DFT results

| compound | symmetry | case | functional | remark | result |
|---|---|---|---|---|---|
| ordered Ba0.5Sr0.5ZrO3 | P4/mmm | - | r2SCAN | doubtful | mean nearest-neighbour (NN) spacing 2.253 Å; c-axis lattice parameter 8.356 Å; average distance from the Zr site to its 6 nearest neighbors 2.089 Å |
| wurtzite zinc oxide | P63mc | (0001) biaxial strain, ε_∥ = -2.4%, ε_⊥ = 0 | PBEsol | - | mean nearest-neighbour (NN) spacing 1.938 Å; shortest O–neighbor distance in the first coordination shell 1.938 Å; maximum first-shell O–neighbour separation r_max 1.940 Å |
| Ti2TaVGe2Si6 | C2 | uniaxial ε_[010] = -3%, ε_⊥ = 0 | PBEsol | - | mean nearest-neighbour (NN) spacing 2.518 Å; shortest Si–neighbor distance in the first coordination shell 2.487 Å; maximum first-shell Si–neighbour separation r_max 3.230 Å |
| TiBiFe2O6 | R3 | -3% biaxial strain in the (11-20) plane, other dimensions held | PBEsol | - | mean nearest-neighbour (NN) spacing 1.959 Å; shortest Ti–neighbor distance in the first coordination shell 1.919 Å; maximum first-shell Ti–neighbour separation r_max 2.027 Å |
| ordered Hf0.25Ti0.75O2 | P-4m2 | shear strain of +2.25% between the [110] and [001] directions | PBE | doubtful: the cells may differ in a second way, such as a distortion that only some of them made, so their differences needn't come from the stated change | mean nearest-neighbour (NN) spacing 1.963 Å; shortest Ti–neighbor distance in the first coordination shell 1.928 Å; maximum first-shell Ti–neighbour separation r_max 2.024 Å |
| sodium niobate | R3m | +1.5% equibiaxial strain in (0001) | PBE | doubtful | mean nearest-neighbour (NN) spacing 2.029 Å |
| IrPtNi2Si4 | Pm | (100) biaxial strain, ε_∥ = +2.4%, ε_⊥ = 0 | PBEsol | - | mean nearest-neighbour (NN) spacing 2.367 Å; shortest Ni–neighbor distance in the first coordination shell 2.313 Å; maximum first-shell Ni–neighbour separation r_max 2.962 Å |
| ordered W0.5Mo0.5S1.5Se0.5 | P3m1 | (0001) biaxial strain, ε_∥ = +1.6%, ε_⊥ = 0 | PBE+D3(BJ) | - | mean nearest-neighbour (NN) spacing 2.438 Å; shortest Se–neighbor distance in the first coordination shell 2.536 Å; maximum first-shell Se–neighbour separation r_max 2.536 Å |
| LiCAF | P-31c | (0001) biaxial strain, ε_∥ = +2%, ε_⊥ = 0 | PBE | - | mean nearest-neighbour (NN) spacing 1.923 Å; shortest F–neighbor distance in the first coordination shell 1.842 Å; maximum first-shell F–neighbour separation r_max 2.081 Å |
| ThP2 | P4/nmm | keeping the ThAs2 lattice | r2SCAN | - | mean nearest-neighbour (NN) spacing 2.959 Å; mean radius of the first coordination shell around the phosphorus site 3.027 Å |
| Ti3Hf2C2N3 | I4/mmm | (001) biaxial strain, ε_∥ = +2.4%, ε_⊥ = 0 | PBE | - | mean nearest-neighbour (NN) spacing 2.128 Å; shortest C–neighbor distance in the first coordination shell 2.162 Å; maximum first-shell C–neighbour separation r_max 2.391 Å |
| Li8SnO6 | R-3 | +2% biaxial strain in the (10-10) plane, other dimensions held | PBEsol | - | mean nearest-neighbour (NN) spacing 1.948 Å; shortest O–neighbor distance in the first coordination shell 1.896 Å; maximum first-shell O–neighbour separation r_max 2.144 Å |
| TaInPBr | - | sheet | PBE | - | mean nearest-neighbour (NN) spacing 2.574 Å; out-of-plane distance between the outermost atoms 6.037 Å; a-axis length 3.376 Å; average distance from the Br site to its 3 nearest neighbors 2.699 Å |
| TaWSe4 | P-6m2 | +2% uniaxial strain along [11-20], other dimensions held | PBE+D3(BJ) | - | mean nearest-neighbour (NN) spacing 2.564 Å; shortest Se–neighbor distance in the first coordination shell 2.548 Å; maximum first-shell Se–neighbour separation r_max 2.592 Å |
| HfFe2AlSb | P4mm | on the lattice of HfFe2InSb | PBE | - | mean nearest-neighbour (NN) spacing 2.686 Å; average distance from the Al site to its 9 nearest neighbors 2.778 Å |
| Ag6BiSbSe6 | R3 | shear strain of +4.5% between the [11-20] and [1-100] directions | PBE | - | mean nearest-neighbour (NN) spacing 2.617 Å; shortest Ag–neighbor distance in the first coordination shell 2.586 Å; maximum first-shell Ag–neighbour separation r_max 3.522 Å |